r²SCAN+D3(BJ) predicts that Ba2IrO3(010) (space group Immm, #71) (6.0 Å slab) has a surface energy γ of 1.46 J/m².

r²SCAN+rVV10 gives the (110) facet of tetrataenite (FeNi) (5.2 Å slab) (remark: doubtful: it includes the strain energy of another functional's geometry) a surface energy γ of 2.85 J/m².

DFT-HSE06 gives D019 Fe3Ga(10-10) (4.4 Å slab) (remark: doubtful: it includes the strain energy of another functional's geometry) a surface energy γ of 1.59 J/m².

SevenNet-l3i5 (machine-learned potential) gives the (100) surface of PbTi2O5 (space group Pmmn) (7.4 Å film) a surface energy γ of 0.57 J/m².

optB86b-vdW gives α-LiN3(010) (8.2 Å slab) (remark: doubtful: it includes the strain energy of another functional's geometry) a surface energy γ of 0.35 J/m².

MACE-MPA-0 (machine-learned potential) gives LiO2Pr(001) (space group P21/c, #14) (5.5 Å slab) a surface energy γ of 0.80 J/m².

optB88-vdW predicts that CuGa5Ti4(101) (space group P4/m, #83) (13.1 Å slab) (remark: doubtful: it includes the strain energy of another functional's geometry) has a surface energy γ of 2.07 J/m².

DFT-r2SCAN predicts that MgSe2Sr(11-20) (space group R-3m, #166) (10.3 Å slab) has a surface energy γ of 0.71 J/m².